tetragonal (P42/nmc) ZrO2, clamped to the polar phase's (001) plane at -2% biaxial strain, in its own lowest orientation | r²SCAN+rVV10 (remark: not checked against measurements) | shortest edge of the pseudocubic cell: 4.960 Å | middle edge of the pseudocubic cell: 5.121 Å | longest edge of the pseudocubic cell: 5.165 Å
HF adsorbed on bare Mo(110), coverage 0.89 per nm², intact | rev-vdW-DF2 (remark: at best metastable, as a reacted form is lower in r2SCAN+rVV10) | shortest bond from adsorbate F to surface Mo: 2.45 Å
gaseous TiCl4(OH2) | PBE0-D3(BJ) | dipole moment: 3.70 D | HOMO energy: -8.98 eV | calculated HOMO-LUMO gap: 5.43 eV | zero-point energy: 81.0 kJ/mol | standard entropy at 298 K: 418 J/(mol K) | harmonic wavenumber of the strongest infrared band: 429 cm-1
beta-Si3N4 (No. 176), cadmium atom occupying a silicon lattice site (Cd_{Si}), M_tot = 1 μ_B at q = +1, M_tot = 2 μ_B at q = 0 | HSE06 + one-dimensional multiphonon theory (remark: the spin is unsure; a lower electronic state was found; one vibration describes it poorly; other routes probably dominate; such values missed their lab check badly, and real capture can be far faster) | direct multiphonon capture cross-section at 300 K (electron capture at charge +1): 7e-20 cm² | direct multiphonon capture cross-section at 150 K (electron capture at charge +1): 1.1e-19 cm² | direct multiphonon capture cross-section at 450 K (electron capture at charge +1): 7.6e-20 cm² | direct multiphonon capture coefficient at 300 K (electron capture at charge +1): 9.6e-13 cm³/s | activation energy of the capture cross-section near 300 K (electron capture at charge +1): 0.00 eV
gaseous CCl4, name: carbon tetrachloride | ωB97M-V//ωB97X-D3(BJ) | vertical ionization energy: 11.47 eV
free-standing β-Ga2O3 (-201) slab (C2/m phase) with 8 cation layers, bare slab, Miller indices for a 12.2 × 3.0 × 5.8 Å cell | r²SCAN+rVV10 (remark: not checked against measurements) | mean cation Bader charge in cation layer 1 (counted from the surface, mean of both faces): 1.93 e | mean cation Bader charge in cation layer 2 (counted from the surface, mean of both faces): 1.93 e | mean cation Bader charge in cation layer 3 (counted from the surface, mean of both faces): 1.95 e | mean cation Bader charge in cation layer 4 (counted from the surface, mean of both faces): 1.95 e
TiSi (No. 62), diffusion of interstitial nitrogen, slowest direction, parallel to [001] | r²SCAN + harmonic transition-state theory (remark: not checked against measurements) | log10 of the diffusivity in m²/s (100 °C): -26.4 | log10 of the diffusivity in m²/s (400 °C): -17.5 | log10 of the diffusivity in m²/s (800 °C): -13.4 | activation energy of diffusion (Arrhenius slope at 400 °C): 1.48 eV | log10 of the diffusion prefactor D0 in m²/s (400 °C): -6.4
AlN(0001), with NH2 on three in four of the top Al atoms and NH3 on the rest, surface N atom (bonded to 3 H and Al; donating an H bond to F, donating 2 H bonds to N; level with the adsorbate-free surface's top heavy atom) beside reacted XeF2 (split into Xe (with no bond to the surface), F (with no bond to the surface) and F (on Al)), coverage 1.00 per nm² | r²SCAN+rVV10 (remark: the slab has an unscreened polarization field; other products may be lower) | shortest bond length N-H: 1.02 Å | longest bond length N-H: 1.04 Å | bond length N-Al: 1.96 Å | hydrogen-bond length from H to its acceptor (donated to F): 2.01 Å | shortest hydrogen-bond length from H to its acceptor (donated to N): 2.01 Å